Calculated properties

- Cr2Si2O7 in C2/m: r2SCAN+U+rVV10 formation energy per atom -2.69 eV atom⁻¹
- gadolinium indium oxide Gd3InO6 in Ia-3: r2SCAN formation energy per atom -3.21 eV atom⁻¹
- intermetallic VZnAl2 in P4/mmm: r2SCAN formation energy per atom -0.22 eV atom⁻¹
- Mg3K2SiP4 in C222: r2SCAN formation energy per atom -0.69 eV atom⁻¹
- TiMnSb in P4/nmm: r2SCAN formation energy per atom -0.40 eV atom⁻¹
- magnesium zinc oxide Mg4ZnO5 in I4/m: r2SCAN formation energy per atom -2.71 eV atom⁻¹
- CsTh2P3O12 in C2/c: r2SCAN formation energy per atom -3.13 eV atom⁻¹
- NdYBr3 in C2/m: r2SCAN+rVV10 formation energy per atom -1.78 eV atom⁻¹
- yttrium mercury telluride Y4HgTe3 in Cmmm: r2SCAN+rVV10 formation energy per atom -1.35 eV atom⁻¹
- magnesium mercury sulfide MgHg3S4 in P-43m: r2SCAN+rVV10 formation energy per atom -0.55 eV atom⁻¹
- intermetallic Mg2PdIn in F-43m: r2SCAN formation energy per atom -0.40 eV atom⁻¹
- Ca2P2Se6 in P21/c: r2SCAN+rVV10 formation energy per atom -1.06 eV atom⁻¹
- tantalum vanadium carbide Ta2VC3 in P-3m1: r2SCAN formation energy per atom -0.61 eV atom⁻¹
- cadmium zinc selenide CdZn3Se4 in P-43m: r2SCAN+rVV10 formation energy per atom -0.79 eV atom⁻¹
- zirconium titanium silicide Zr3Ti2Si3 in P63/mcm: r2SCAN formation energy per atom -0.89 eV atom⁻¹
- hafnium zirconium antimonide Hf2ZrSb in Cmcm, NM calculation: r2SCAN formation energy per atom -0.38 eV atom⁻¹